Compound  Case  Theory  Remark  Segregation energy relative to a substitutional site in bulk Rh (negative = favorable segregation) [eV]
titanium impurity at the CSL Σ9 (221)[1-10] symmetric tilt boundary in fcc rhodium  substituting for Rh 2.4 Å from the boundary plane, one solute atom per 0.87 nm²  r²SCAN  this method missed its lab check  0.19